SnBiSbTe4, ultrathin sheet, -1% biaxial strain in its plane; DFT-PBE; electron affinity 4.10 eV
In2SbAsSe3Te3, ultrathin sheet, on the lattice of Ga2SbAsSe3Te3; DFT-PBE (remark: doubtful); electron affinity 4.80 eV
SnSb2Te4, sheet, -1.2% biaxial strain in its plane; DFT-PBEsol; electron affinity 4.24 eV
tungsten molybdenum oxide (WMoO6), ultrathin sheet; DFT-PBEsol (remark: doubtful); electron affinity 6.99 eV